formula, space group, functional, remark, formation energy per atom [eV per atom]
Ga6ZnCd, "P4/mmm, no. 123", DFT-r2SCAN, -, 0.14
ScAuTe3, Cmc21, optB88-vdW, doubtful: it includes the strain energy of another functional's geometry, -0.47